Simulation summary

Q: What does r²SCAN on HSE06 geometries give for a nearest-neighbor Sc_{Zr}–Ta_{Zr} pair in baddeleyite (ZrO2) (charge +1, spin 1/2, about C1 symmetry, nucleus: O with 3 Zr at 2.06 to 2.16 Å, 2.73 Å from the atom with the most spin) (remark: the sign means little, as η is near 1)?
A: The ¹⁷O quadrupole coupling constant is 0.79 MHz.

Q: What does r²SCAN on HSE06 geometries give for Os on Hf's site in monoclinic HfO2 (space group P21/c) (charge -3, spin 1/2, about C1 symmetry, nucleus: O with 1 Os at 2.01 Å and 3 Hf at 2.07 to 2.22 Å, 2.01 Å from the atom with the most spin) (remark: this charge is never the stable one; the sign means little, as η is near 1)?
A: The ¹⁷O quadrupole coupling constant is 1.73 MHz.

Q: What does r²SCAN on HSE06 geometries give for a nearest-neighbor Hf_{Al}–H_{i} pair in α-Al2O3 (charge -1, spin 1/2, about C1 symmetry, nucleus: O with 3 Al at 1.83 to 1.88 Å and 1 Hf at 2.07 Å, 2.07 Å from the atom with the most spin)?
A: The ¹⁷O quadrupole coupling constant is 2.40 MHz and the Voronoi spin population of the atom is 0.062 electrons.

Task: estimate the r²SCAN on HSE06 geometries result for Na on Mg's site next to a vacancy of O in MgO (space group Fm-3m) (charge 0, spin 1/2, about C4v symmetry, nucleus: O with 6 Mg at 2.09 to 2.11 Å, 6.33 Å from the atom with the most spin, mean of 4 alike).
Answer: ¹⁷O quadrupole coupling constant 0.09 MHz and Voronoi spin population of the atom 0.001 electrons

Task: estimate the r²SCAN on HSE06 geometries result for a nearest-neighbor F_{O}–F_{O} pair in alpha-quartz GeO2 (charge -1, spin 1/2, about C1 symmetry, nucleus: O with 2 Ge at 1.72 to 1.81 Å, 3.96 Å from the atom with the most spin) (remark: this charge is never the stable one).
Answer: ¹⁷O quadrupole coupling constant -7.41 MHz and Voronoi spin population of the atom 0.062 electrons

Q: What does r²SCAN on HSE06 geometries give for Rh on Hf's site in HfZrO4 (space group Pc) (polar orthorhombic phase, Hf and Zr in alternate (001) planes, charge -2, spin 1/2, about C1 symmetry, nucleus: O with 1 Hf at 2.03 Å and 2 Zr at 2.03 to 2.12 Å, 2.83 Å from the atom with the most spin)?
A: The ¹⁷O quadrupole coupling constant is 0.88 MHz and the Voronoi spin population of the atom is 0.015 electrons.

Q: What does PBEsol on HSE06 geometries give for a nearest-neighbor Mg_{Ti}–V_{O} pair in rutile TiO2 (charge -1, spin 1/2, about C1 symmetry, nucleus: O with 2 Ti at 1.83 to 1.97 Å and 1 Mg at 1.97 Å, 1.97 Å from the atom with the most spin) (remark: the sign means little, as η is near 1)?
A: The ¹⁷O quadrupole coupling constant is -1.79 MHz.

Q: What does r²SCAN on HSE06 geometries give for In on Ga's site next to a vacancy of O in β-Ga2O3 (space group C2/m) (charge +1, spin 1/2, on the Ga site with 4 O at a mean 1.84 Å and the O site with 3 Ga at a mean 1.91 Å, about Cs symmetry, nucleus: O with 3 Ga at 1.84 to 1.97 Å, 3.05 Å from the atom with the most spin, mean of 2 alike) (remark: this charge is never the stable one)?
A: The ¹⁷O quadrupole coupling constant is 4.04 MHz and the Voronoi spin population of the atom is 0.031 electrons.